According to PBE, fluorite-type NbH₂ (remark: without LO-TO splitting) has a highest-frequency Γ mode without LO–TO splitting of 1275 cm-1.

At the LDA (VWN) level, ReTe₂ (P3̄m1, trigonal) shows a theoretical electronic band gap of 0.0 eV.

According to BLYP, a 2D form of Mo₂S₃Se (strained -2.4% along both in-plane axes) (remark: doubtful) has a CBM depth below vacuum of 3.9 eV.

According to PBEsol, Si₂N₂O (Imm2, orthorhombic) (remark: doubtful) has a directional harmonic mean hole mass ⟨1/m_h*⟩⁻¹ of 2.382 m0.